[Stillinger-Weber (force field)] wurtzite cadmium sulfide (P6_3mc, hexagonal), -0.8% uniaxial deformation along [11-20]: strain-induced change in total energy = 0.525 meV atom⁻¹, stress along the uniaxial loading direction (positive for tension) = -0.851 GPa
[MACE-MPA-0 (machine-learned potential)] CsSbP2O8 (P-3, trigonal), +0.8% uniaxial deformation along [0001]: strain-induced change in total energy = 0.144 meV atom⁻¹, stress along the uniaxial loading direction (positive for tension) = 0.354 GPa